compound & symmetry & method & unit-cell edge length a [Å] & c-axis lattice parameter [Å] & density ρ [g/cm^3] & avg. NN distance r$_{NN}$ [Å] & distance from cadmium to the closest atom in its first coordination shell [Å] & distance from cadmium to the furthest atom in its first coordination sphere [Å] \\
\hline
Cd2HgZnS4 & R3m & HSE06 hybrid DFT & 4.082 & 40.21 & 5.314 & 2.473 & 2.526 & 2.546 \\